At the r2SCAN level, Sr3BiO6 (R-3) shows a n(Bi 6s) per atom summed over filled states of 0.9, a band center ε_6s − EF of occupied Bi states of -7.77 eV, a n(Bi 6p) per atom summed over filled states of 1.1, a band center ε_6p − EF of occupied Bi states of -3.18 eV, a n(O 2p) per atom summed over filled states of 5.1 and a band center ε_2p − EF of occupied O states of -1.20 eV.
At the r2SCAN+rVV10 level, TaVTe3 (C2/m) shows a n(Te 5p) per atom summed over filled states of 4.2 and a band center ε_5p − EF of occupied Te states of -3.33 eV.